YAG (Al5Y3O12) (space group #230), Cr_{Y}
functional: HSE06
remark: this method missed its lab check on levels
zero-phonon line (ZPL) for hole capture at q = -1: 3.84 eV
lattice reorganization energy λ (h⁺ capture, initial q = -1): 1.64 eV
mean energy of the phonons coupled to hole capture by a centre of charge -1: 50 meV
HR factor S, lower limit (h⁺ capture, charge state -1): 32.5
ΔE_b (classical, nonradiative hole capture, q = -1): 0.74 eV
luminescence band maximum for radiative capture of a hole by the defect with charge -1: 2.20 eV